First-principles data

When Zn2HgMgSe4 [I-42m] is calculated with r2SCAN and r2SCAN+rVV10 (remark: signs depend on the cell's orientation), the electrons' part of the Pockels coefficient (r63) is -3.09 pm/V and the electrons' part of the Pockels coefficient (r41) is -3.05 pm/V.